Within r²SCAN+rVV10, Hf3TaTi6Ir2 (space group R3m) (remark: doubtful: it includes the strain energy of another functional's geometry) is found to have an energy relative to the composition-weighted average of Ta2Ti3Ir and Hf2Ti3Ir in their R-3m forms of 0.623 meV/atom.